Simulation summary

[LDA] Cd8 S1 Se4 Te3 [R3m, no. 160] (remark: doubtful: it includes the strain energy of another functional's geometry): ΔE_mix vs. R3m Cd2SeTe and R3m Cd2SeS = 7.487 meV/atom